Computed values

formula; space group; case; method; remark; result
V7Al; Cmmm, #65; neutral vanadium vacancy defect (next to 2 Al and 6 V), Al-rich limit, 32-atom supercell; LDA; doubtful: it includes the strain energy of another functional's geometry; formation energy 2.89 eV
ScTiHf2Pd12; I4/mmm, #139; -; SCAN; doubtful: it includes the strain energy of another functional's geometry; formation energy -0.89 eV/atom
HgZn3SSe3; Cm; (010) surface, 4.0 Å film; r2SCAN; -; ionization potential 5.99 eV
PbS2; -; (010)-oriented film, t ≈ 10 Å, outermost Pb atoms replaced with Mn; N12-SX; -; largest spin moment on one atom 4.408 μB
SrAu2SnS4; I222; (100) surface, 12.9 Å film; HSE06; -; theoretical smallest direct gap 2.421 eV
(11-20)-oriented SrMgSe2 surface; R-3m, #166; 10.3 Å thick film; HISS; doubtful: it includes the strain energy of another functional's geometry; surface energy 0.69 J/m2
Pt2CuGa; I4/mmm, #139; neutral Pt vacancy defect, 32-atom host supercell; r2SCAN+SOC; -; density of states within about 0.4 eV of the Fermi level 0.272 states/eV per atom
SrMgPd; -; (100)-oriented film, t ≈ 8 Å, outermost Pd atoms replaced with Si; HISS; -; density of states within about 0.2 eV of the Fermi level 0.410 states/eV per atom
YRuO4; P21/c, #14; -; r2SCAN; -; volume 11.8 Å³/atom
Ba4Pd8As4BiSb3; Amm2, #38; -; r2SCAN; -; "density of states within about 0.4 eV of the Fermi level 0.401 states/eV per atom; energy of mixing from BaPd2AsSb and BaPd2AsBi in the I4/mmm structure 0.278 meV/atom"
SrSbS2I; P21/m, #11; -; PBEsol; -; formation energy -1.15 eV/atom
SrSiBi2O8; P-3; -; r2SCAN; doubtful: the cell is unstable against strain in DFT; "shear modulus (Hill average) 15.00 GPa; Young's modulus (Hill average) 41.05 GPa; elastic constant C11 88.46 GPa; elastic constant C12 46.46 GPa; elastic constant C13 32.95 GPa; elastic constant C33 71.08 GPa"